At the GGA-PBEsol level, the (100) face of Zn3Pt (I4/mmm) (thickness t = 9.5 Å) (remark: doubtful) shows a density of states within about 0.2 eV of the Fermi energy of 0.247 states/eV per atom.
According to rMS-RPBEl, the (10-10) face of Ti3AsSe3 (P6_3/m) (thickness t = 8.5 Å) has a density of states within about 0.2 eV of the Fermi energy of 0.467 states/eV per atom.
At the HSE06 hybrid DFT level, GaRh2V (I4/mmm) shows a density of states within about 0.2 eV of the Fermi energy of 0.300 states/eV per atom, a spin polarization near the Fermi level of 15.25 % and a max. atomic spin moment m_s of 1.313 μ_B.
At the r2SCAN meta-GGA level, a (10-10)-oriented slab of RhHfAs (approximately 11 Å thick, indexed in the ordered unit cell, with Zr on the outermost Hf sites) shows a density of states within about 0.2 eV of the Fermi energy of 0.547 states/eV per atom.
According to r2SCAN meta-GGA, a neutral La vacancy (next to 4 Au and 3 Pt) in La4Pt3Au (Pmm2) (32-atom cell) has a density of states within about 0.4 eV of the Fermi energy of 0.742 states/eV per atom.
At the r2SCAN+D3(BJ) level, a sheet of HfNAt (Pmmn) (1 layer) shows an electron band mass of 0.27 m0.
According to HSE12, the (010) face of CaSr5O6 (C2/m) (thickness t = 5.4 Å) has an ionisation energy of 3.6 eV.
According to PET-OMAD-S (machine-learned potential), a C(B) center in TaTi2B6 (P6/mmm) (substitution level 1/18) has a substitution energy of 1.7 eV.
At the HSE03 level, PbRb2O3 (Pnma) shows a computed band gap of 2.6 eV.
At the HSE06 hybrid DFT level, a Ti(i)× center in Ir2Ti2La (I4/mmm) (supercell of 25 atoms) shows a density of states within about 0.4 eV of the Fermi energy of 0.614 states/eV per atom.
According to GGA-PBEsol, a N(O) center in NiAg2O2 (R-3m) (12.5% N-doped) (remark: doubtful) has a net magnetic moment of the simulation cell (spin only) of 1.061 μ_B.
According to vdW-DF-cx, a W(Sr) center in B1 strontium oxide (substitution level 1/16) has a computed widest gap in the density of states around E_F of 2.387 eV and a computed energy separation between the highest filled and lowest empty states of 0.000 eV. When undoped SrO (Fm-3m) is measured, the band gap is 5.7 eV.